Compound & Method & Remark & Result \\
\hline
individual Bi adatom at the Ti(0001) B-step with triangular microfacets & transition-state theory on RPBE with PBEsol's prefactor & the same calculation in r2SCAN+rVV10 missed its lab check on barriers; the prefactor is assumed, and may be tenfold off & exchange rate per path for step descent at 25 °C 2.8e+10 s⁻¹ \\
single Ni atom adsorbed at an A-type, square-microfaceted step of Ir(111) & transition-state theory on RPBE with r2SCAN+rVV10's prefactor & the same calculation in r2SCAN+rVV10 missed its lab check on barriers; functionals disagree on its spin; the prefactor is assumed, and may be tenfold off & exchange rate per path for step descent at 25 °C 9.2e-05 s⁻¹; exchange rate per path for step descent at 100 °C 0.19 s⁻¹; exchange rate per path for step descent at 250 °C 1100 s⁻¹; exchange rate per path for step descent at 400 °C 140000 s⁻¹ \\
single V adatom at a close-packed step on V(110) & transition-state theory on PBEsol & the same calculation in r2SCAN+rVV10 missed its lab check on barriers; functionals disagree on its spin; the prefactor is assumed, and may be tenfold off & exchange rate per path for step descent at 25 °C 4e+08 s⁻¹; exchange rate per path for step descent at 100 °C 2.3e+09 s⁻¹; exchange rate per path for step descent at 250 °C 1.7e+10 s⁻¹; exchange rate per path for step descent at 400 °C 5.1e+10 s⁻¹ \\
lone Ta adatom at a step of W(110) whose edge runs along a close-packed row & transition-state theory on r2SCAN+rVV10 & this method missed its lab check on barriers; the slab's magnetism may be an artefact; the prefactor is assumed, and may be tenfold off & exchange rate per path for step descent at 25 °C 1.8e-12 s⁻¹; exchange rate per path for step descent at 100 °C 1.1e-07 s⁻¹; exchange rate per path for step descent at 250 °C 0.034 s⁻¹; exchange rate per path for step descent at 400 °C 37 s⁻¹ \\
lone In adatom at a step of Cu(100) whose edge runs along a close-packed row & transition-state theory on RPBE with r2SCAN+rVV10's prefactor & the same calculation in r2SCAN+rVV10 missed its lab check on barriers; the prefactor is assumed, and may be tenfold off & exchange rate per path for step descent at 25 °C 8900 s⁻¹; exchange rate per path for step descent at 100 °C 430000 s⁻¹; exchange rate per path for step descent at 250 °C 3.5e+07 s⁻¹; exchange rate per path for step descent at 400 °C 4.1e+08 s⁻¹ \\
a single Al adatom at an A step (with a square microfacet), with Mg in every second site of its edge, of Al(111) & transition-state theory on r2SCAN+rVV10 & this method missed its lab check on barriers; the adatom is metastable, as it's lower once it enters or rearranges the surface; the added element's arrangement is assumed; the prefactor is assumed, and may be tenfold off & exchange rate per path for step descent at 25 °C 6.9e+10 s⁻¹; exchange rate per path for step descent at 100 °C 1.5e+11 s⁻¹ \\
single Sn atom adsorbed at an A-type, square-microfaceted step of Re(0001) & transition-state theory on r2SCAN+rVV10 & this method missed its lab check on barriers; the prefactor is assumed, and may be tenfold off & exchange rate per path for step descent at 25 °C 1200 s⁻¹; exchange rate per path for step descent at 100 °C 74000 s⁻¹; exchange rate per path for step descent at 250 °C 8.4e+06 s⁻¹; exchange rate per path for step descent at 400 °C 1.2e+08 s⁻¹ \\
a single Rh adatom at an A step (with a square microfacet) of Pd(111) & transition-state theory on RPBE with PBEsol's prefactor & the same calculation in r2SCAN+rVV10 missed its lab check on barriers; the adatom is metastable, as it's lower once it enters or rearranges the surface; the slab's magnetism may be an artefact; the prefactor is assumed, and may be tenfold off; only a scale, as the barrier is under 3 kT & exchange rate per path for step descent at 250 °C 2.5e+11 s⁻¹; exchange rate per path for step descent at 400 °C 4.1e+11 s⁻¹ \\